formula; system; functional; remark; result
reaction Ru(Me-amd)2* + O* → Ru(Me-amd)* + CH3NC(CH3)(O)NCH3* on Ru(10-15); Me-amd: N,N'-dimethylacetamidinate; harmonic transition-state theory on r²SCAN+rVV10//rev-vdW-DF2; "the same calculation in rev-vdW-DF2 missed its lab check on barriers; the saddle is only one stage's, and another may be higher; the barrier may be too low, as DFT didn't follow the whole path; the barrier may be far too high, as the path may not begin at the reactant's lowest pose; DFT didn't follow the whole path"; "common logarithm of the rate constant of the forward reaction in s⁻¹ per site, at 200 °C and unit coverages -8.6; common logarithm of the rate constant of the forward reaction in s⁻¹ per site, at 300 °C and unit coverages -5.0; common logarithm of the rate constant of the forward reaction in s⁻¹ per site, at 400 °C and unit coverages -2.4; common logarithm of the rate constant of the back reaction in s⁻¹ per site, at 300 °C and unit coverages 3.1"
surface reaction MoOI_ads → MoI_ads + O_ads on single-crystal Mo(110); -; harmonic transition-state theory on rev-vdW-DF2; this method missed its lab check on barriers; "decadic logarithm of the forward rate coefficient in s⁻¹ at 200 °C 8.4; decadic logarithm of the forward rate coefficient in s⁻¹ at 300 °C 9.1; decadic logarithm of the forward rate coefficient in s⁻¹ at 400 °C 9.6; common logarithm of the rate constant of the back reaction in s⁻¹ per site, at 300 °C and unit coverages 7.8"